Calculated properties

substitutional Pd at the Al site 5.5 Å below the Al-terminated γ-TiAl(110) surface, indices of the four-atom cell
functional: rev-vdW-DF2
remark: this method missed its lab check on pure metals
Pd-for-Al substitution energy vs. solid palladium and aluminum: -0.35 eV

B in place of one Ni atom 2.0 Å below the ferromagnetic Ni(111) surface
functional: RPBE on rescaled rev-vdW-DF2 geometries
remark: the same calculation in rev-vdW-DF2 missed its lab check on pure metals
B-for-Ni substitutional energy with μ(B) = E(BH₃, gas) − (3/2)E(H₂, gas) and μ(Ni) = E(FM bulk Ni) per atom: -0.18 eV
E_segr from a like site at 4.0 Å depth to this site (negative if exothermic): -0.16 eV